Computed values

At the r²SCAN ΔSCF on r²SCAN+rVV10 geometries level, a surface Cu atom (bonded to 9 Cu, and to F of the adsorbate; level with the adsorbate-free surface's top heavy atom; one of 5 alike) beside reacted GeF4 (split into F3Ge (on Cu) and F (on Cu)) on bare Cu(111) (coverage 1.14 per nm²) (remark: its lab check passed, but had no case like this; other products may be lower) shows a core-level Cu 2p3/2 binding energy (from the Fermi level, calibrated to one measured line) of 932.35 eV, a core-level Cu 2p3/2 binding-energy shift (relative to the substrate's own line) of -0.45 eV, an initial-state part of the Cu 2p3/2 shift (relative to the substrate's own line) of -0.52 eV and a final-state (screening) part of the Cu 2p3/2 shift (relative to the substrate's own line) of 0.07 eV.